Calculated properties

Sn3NBr3 (#174) | a fit to the RPA's screening (on r²SCAN's bands) | range-separation parameter of the model dielectric function 1.15 Å⁻¹
In2GaAlP4 (#121) | a fit to the RPA's screening (on r²SCAN's bands) | range-separation parameter of the model dielectric function 1.21 Å⁻¹
RbCaBi (#129) | a fit to the RPA's screening (on r²SCAN's bands) | range-separation parameter of the model dielectric function 1.05 Å⁻¹
La4Ti3O12 (#148) | a fit to the RPA's screening (on r²SCAN's bands) | range-separation parameter of the model dielectric function 1.46 Å⁻¹
rubidium hydride (#63) | a fit to the RPA's screening (on r²SCAN's bands) | range-separation parameter of the model dielectric function 1.16 Å⁻¹
Ga6S7 (#156) | a fit to the RPA's screening (on r²SCAN's bands) | range-separation parameter of the model dielectric function 1.23 Å⁻¹
InAlN2 (#33) | a fit to the RPA's screening (on r²SCAN's bands) | range-separation parameter of the model dielectric function 1.36 Å⁻¹
Tl2PdBr6 (#148) | a fit to the RPA's screening (on r²SCAN's bands) | range-separation parameter of the model dielectric function 1.18 Å⁻¹
KCaICl2 (Cmcm) | a fit to the RPA's screening (on r²SCAN's bands) | range-separation parameter of the model dielectric function 1.24 Å⁻¹
Na3Ga5S6 (#12) | a fit to the RPA's screening (on r²SCAN's bands) | range-separation parameter of the model dielectric function 1.20 Å⁻¹
LiCaP (#62) | a fit to the RPA's screening (on r²SCAN's bands) | range-separation parameter of the model dielectric function 1.22 Å⁻¹
HgAlS2 (#2) | a fit to the RPA's screening (on r²SCAN's bands) | range-separation parameter of the model dielectric function 1.23 Å⁻¹
LiCaBi (Pnma) | a fit to the RPA's screening (on r²SCAN's bands) | range-separation parameter of the model dielectric function 1.13 Å⁻¹
defect chalcopyrite zinc indium telluride | a fit to the RPA's screening (on r²SCAN's bands) | range-separation parameter of the model dielectric function 1.14 Å⁻¹
BaAg2S2 (#166) | a fit to the RPA's screening (on r²SCAN's bands) | range-separation parameter of the model dielectric function 1.27 Å⁻¹
KLa5Ti5O18 (R3) | a fit to the RPA's screening (on r²SCAN's bands) | range-separation parameter of the model dielectric function 1.45 Å⁻¹
famatinite-type InGa3P4 (I-42m) | a fit to the RPA's screening (on r²SCAN's bands) | range-separation parameter of the model dielectric function 1.23 Å⁻¹
Hg2SnSe4 (#82) | a fit to the RPA's screening (on r²SCAN's bands) | range-separation parameter of the model dielectric function 1.18 Å⁻¹
AlSeCl (#62) | a fit to the RPA's screening (on r²SCAN's bands) | range-separation parameter of the model dielectric function 1.20 Å⁻¹
Cd2O(OH)2 (#164) | a fit to the RPA's screening (on r²SCAN's bands) | range-separation parameter of the model dielectric function 1.37 Å⁻¹
Ga2SnBr4 (#12) | a fit to the RPA's screening (on r²SCAN's bands) | range-separation parameter of the model dielectric function 1.15 Å⁻¹
KBi3O4I2 (#8) | a fit to the RPA's screening (on r²SCAN's bands) | range-separation parameter of the model dielectric function 1.23 Å⁻¹
BaCaCl8 (#12) | a fit to the RPA's screening (on r²SCAN's bands) | range-separation parameter of the model dielectric function 1.24 Å⁻¹
RbNa2BP2 (#139) | a fit to the RPA's screening (on r²SCAN's bands) | range-separation parameter of the model dielectric function 1.10 Å⁻¹